First-principles data

We ran harmonic transition-state theory on rev-vdW-DF2 on the surface reaction CH$_{3}$C(C)C(CH$_{2}$)CH$_{2}$_ads → CH$_{3}$C(C)C(CH)CH$_{2}$_ads + H_ads on single-crystal Ru(10$\bar{1}$5) (remark: this method missed its lab check on barriers) and found that its log10 of the forward rate constant in s⁻¹ (200 °C) is 3.3, its log10 of the forward rate constant in s⁻¹ (300 °C) is 5.0, its log10 of the forward rate constant in s⁻¹ (400 °C) is 6.2 and its log10 of the backward rate constant in s⁻¹ (300 °C, per site at unit coverages) is 4.9.
When Pd solute in titanium disilicide (TiSi$_{2}$) (space group #70) (Δμ$_{i}$ ≤ 0 and vacancy E$_{f}$ ≥ 0 as the only bounds on the rich limits, no limits from other compounds) is calculated with r²SCAN (remark: not checked against measurements), the equilibrium activation energy of diffusion as an interstitial, from its most stable site (Ti-rich) is 2.59 eV and the equilibrium activation energy of diffusion as an interstitial, from its most stable site (Si-rich) is 2.84 eV.